{"compound": "TiVO3", "space_group": "R-3", "system": "Sn substituting for Ti, 1 in 8", "method": "N12", "net spin moment of the cell [μB]": 0.002, "largest spin moment on one atom [μB]": 2.017}
{"compound": "wurtzite GaAs", "space_group": "P63mc", "system": "Ti substituting for Ga, 1 in 24", "method": "DFT-r2SCAN", "lattice constant a [Å]": 4.001, "lattice constant c [Å]": 6.597, "mean distance from the doped site to its 4 nearest neighbours [Å]": 2.504, "change in volume per atom [%]": 0.582}
{"compound": "Mo6NbTi", "space_group": "P4/mmm", "method": "DFT-r2SCAN", "density of states within about 0.4 eV of the Fermi level [states/eV per atom]": 0.625}
{"compound": "Ta2Se", "space_group": "P4/nmm", "system": "point defect Lu_Ta (14-fold site), 1 in every 16 substituted", "method": "rev-vdW-DF2", "density of states within about 0.4 eV of the Fermi level [states/eV per atom]": 0.560}
{"compound": "Sn2Pb2SeTe3", "space_group": "R-3m", "method": "DFT-HSE06", "computed smallest direct gap [eV]": 0.424}
{"compound": "ZnRu4Ti3 (11-20)", "space_group": "R-3m", "system": "film 8.6 angstroms in thickness", "method": "DFT-r2SCAN", "density of states within about 0.2 eV of the Fermi level [states/eV per atom]": 0.693}
{"compound": "Pd3Sb2", "space_group": "Ibam", "system": "neutral Pd interstitial, 30-atom cell", "method": "MGGAC", "density of states within about 0.4 eV of the Fermi level [states/eV per atom]": 0.385}
{"compound": "MnCaAsH (100)", "space_group": "P4/nmm", "system": "film 3.8 angstroms in thickness", "method": "PBEsol+SOC", "net magnetic moment [μB per atom]": 0.8}
{"compound": "AlWTaTi (110)", "space_group": "F-43m", "system": "film 6.7 angstroms in thickness", "method": "PET-OMat-S (machine-learned potential)", "surface energy [J/m²]": 2.2}
{"compound": "Ga2Al3AsSb4", "space_group": "P1", "method": "SG4", "computed widest gap near the Fermi level [eV]": 0.403, "computed gap between filled and empty levels [eV]": 0.403}
{"compound": "ErSCl", "space_group": "Pmmn", "method": "HSE03", "computed band gap [eV]": 3.4}
{"compound": "TiHf2SiO8", "space_group": "I-4m2", "system": "point defect Bi_Ti, 1 in every 4 substituted", "method": "DFT-HSE06", "computed widest gap near the Fermi level [eV]": 2.792, "computed gap between filled and empty levels [eV]": 1.728, "net spin moment of the cell [μB]": 1, "largest spin moment on one atom [μB]": 0.326}
{"compound": "aluminium orthophosphate (AlPO4)", "space_group": "Cmcm", "system": "neutral point defect V_P, calculated in a cell of 48 atoms", "method": "DFT-HSE06", "computed widest gap near the Fermi level [eV]": 3.344, "computed gap between filled and empty levels [eV]": 2.813, "net spin moment of the cell [μB]": 5, "largest spin moment on one atom [μB]": 1.286, "experiment": "undoped AlPO4 (phase not stated): optical gap 8.1 eV"}
{"compound": "PtIr (100)", "space_group": "P4/nmm", "system": "film 9.6 angstroms in thickness", "method": "HISS+SOC", "work function [eV]": 5.1}
{"compound": "Au4Sn2Bi3", "space_group": "C2/m", "system": "(010) surface, 8.4 Å film", "method": "HSE12s", "remark": "doubtful: it includes the strain energy of another functional's geometry", "surface energy [J/m²]": 0.4}
{"compound": "CsRh2As2", "space_group": "I4/mmm", "system": "(101) surface, 7.7 Å film", "method": "DFT (LDA)", "density of states within about 0.2 eV of the Fermi level [states/eV per atom]": 0.746}
{"compound": "SnPbMg2Se4", "space_group": "Pmm2", "system": "neutral point defect V_Se (site 1 of 4), 32-atom supercell, referenced to the pure elements", "method": "DFT-PBEsol", "formation energy [eV]": 2.8}
{"compound": "wolframite-type indium orthovanadate", "space_group": "P2/c", "system": "point defect Be_In, 1 in every 4 substituted", "method": "DFT-r2SCAN", "net spin moment of the cell [μB]": 0.999, "largest spin moment on one atom [μB]": 0.705}
{"compound": "YZr3N4", "space_group": "Pm-3m", "system": "Ta substituting for Zr, 1 in 12", "method": "DFT-r2SCAN", "density of states within about 0.4 eV of the Fermi level [states/eV per atom]": 0.299}
{"compound": "Al2Ga4BP7", "space_group": "R3m", "system": "point defect Ge_Al (site 2 of 2), 1 in every 6 substituted", "method": "WC", "computed widest gap near the Fermi level [eV]": 0.827, "computed gap between filled and empty levels [eV]": 0.000}
{"compound": "In3AgLa2", "space_group": "P3m1", "method": "r²SCAN+SOC", "computed band gap [eV]": 0.0}
{"compound": "strontium metatantalate (SrTa2O6)", "space_group": "P-31m", "system": "(11-20) face, film 7.9 angstroms in thickness", "method": "r²SCAN+D3(BJ)-ATM", "electron affinity [eV]": 3.1}
{"compound": "Ni2HfSi2", "space_group": "I4/mmm", "system": "point defect As_Si, 1 in every 18 substituted", "method": "BEEF-vdW", "substitution energy [eV]": 0.8}
{"compound": "Ag2ThNa2Se4", "space_group": "C2/m", "method": "DFT-PBEsol", "lowest optical phonon at the zone centre (negative if imaginary) [cm⁻¹]": 51.42}
{"compound": "Ga2Cd4AgCuSe8", "space_group": "Pm", "method": "PET-OMAD-S+D3(BJ) (machine-learned potential)", "transverse speed of sound in a polycrystal [km/s]": 1.685, "elastic Debye temperature [K]": 194.7}
{"compound": "Hf3RhS6", "space_group": "R-3", "system": "(11-20) surface, 6.1 Å film", "method": "DFT-r2SCAN", "surface energy [J/m²]": 0.7}
{"compound": "Al4In2AsSb5", "space_group": "P1", "method": "DFT-r2SCAN", "lattice constant a [Å]": 4.381, "lattice constant b [Å]": 7.233, "lattice constant c [Å]": 11.59}
{"compound": "orthorhombic Ba2SiO4", "space_group": "Pnma", "system": "Ga substituting for Si, 1 in 4", "method": "DFT-PBEsol", "net spin moment of the cell [μB]": 0.999, "largest spin moment on one atom [μB]": 0.215}
{"compound": "Rh8Nb (001)", "space_group": "I4/mmm", "system": "film 7.6 angstroms in thickness", "method": "DFT-r2SCAN", "surface energy [J/m²]": 2.7}
{"compound": "Sc3CoAu2", "space_group": "P4/mmm", "system": "Zn substituting for Au, 25% Zn", "method": "vdW-DF-cx", "density of states within about 0.4 eV of the Fermi level [states/eV per atom]": 0.749, "spin polarisation near the Fermi level [%]": 1.56, "largest spin moment on one atom [μB]": 0.665}
{"compound": "Ag2InYBa2S2Se4", "space_group": "C2/m", "method": "DFT-r2SCAN", "hole mass (harmonic mean over directions) [m_e]": 0.528}
{"compound": "R-Nb2O5", "space_group": "C2/m", "system": "Se substituting for O (next to 3 Nb), 1 in 30", "method": "DSH", "computed widest gap near the Fermi level [eV]": 3.753, "computed gap between filled and empty levels [eV]": 3.753, "experiment": "undoped Nb2O5 (phase not stated): band gap 3.4 eV (approximate)"}